Calculated properties

With MACE-MPA-0 (machine-learned potential), we obtain for TaNbMo8 [Cmmm] (+2% biaxial strain in the (001) plane, other dimensions held) a total energy per atom referenced to zero strain of 25.00 meV atom⁻¹ and a mean in-plane stress σ∥ (positive = tensile) of 11.68 GPa.

Calculations on BaIr2Ni [R3m] with HSE06 (remark: without LO-TO splitting) yield a top zone-centre optical mode of 235 cm-1.

With MACE-MPA-0 (machine-learned potential), we obtain for Ta4ZrVN6 [P-6] a single-crystal elastic constant C44 of 86.28 GPa, a ν_VRH of 0.349, a polycrystalline longitudinal elastic wave velocity vl of 5.379 km s⁻¹, a polycrystalline shear wave velocity of 2.588 km s⁻¹ and an elastic Debye temperature θD of 387.6 K.

With r²SCAN, we obtain for W2TiC3 [Cm] a calculated density of 11.91 g/cm³, a mean distance to the closest neighbouring atom of 2.168 Å, an a of 7.546 Å, a unit-cell parameter b of 2.929 Å, a cell parameter along the c axis of 5.859 Å and a β angle of the conventional unit cell of 103.5 degrees.

With PBEsol on HSE06 bands + spin-orbit coupling, we obtain for HP3-SiS2 (-3% uniaxial strain along [001]) an isotropic average of the electron mobility at T = 300 K of 121.0 cm²/(V s), a μe along the stress axis at 300 K of 152.1 cm²/(V s), an average electron mobility perpendicular to the stress at 300 K of 105.5 cm²/(V s), a directionally averaged hole mobility at 300 K of 24.18 cm²/(V s), a μp (∥ stress, 300 K) of 25.37 cm²/(V s) and a mean transverse hole mobility μh (⊥ loading axis, T = 300 K) of 23.59 cm²/(V s).

With GGA-PBEsol, we obtain for orthorhombic tridymite (SiO2) [C2221] (+1% biaxial strain in the (001) plane, other dimensions held) a total energy per atom referenced to zero strain of 0.556 meV atom⁻¹ and a mean in-plane stress σ∥ (positive = tensile) of 0.582 GPa.

With r²SCAN, we obtain for RuIr [P-6m2] an a of 2.722 Å, a cell parameter along the c axis of 4.316 Å, a calculated density of 17.58 g/cm³ and a mean distance to the closest neighbouring atom of 2.670 Å.

Calculations on Cd2Sb2O7 [Fd-3m] with HSE06 yield a theoretical min. direct gap of 2.380 eV.

With r²SCAN, we obtain for Sn2HfGeN4 [Cm] a cell volume per atom of 15.4 Å^3/atom.

Calculations on MgSiO3 post-perovskite [Cmcm] (+1% uniaxial strain along [010]) with rigid-ion Morse (force field) yield a total energy per atom referenced to zero strain of 0.932 meV atom⁻¹ and a uniaxial stress (tension positive) of 3.401 GPa.

Calculations on TiW2NbC2 [Pm] (on the lattice of TiTa2NbC2) with GGA-PBEsol yield an electronic DOS in a window of about ±0.2 eV centered on the Fermi energy of 0.376 states/eV per atom, a direction-averaged Drude plasma frequency of 3.812 eV and an orientation-averaged ρλ product of 16.30 10⁻¹⁶ Ω m².

Calculations on LaZrZn6 [P-6m2] with GGA-PBEsol yield a cell volume per atom of 17.8 Å^3/atom.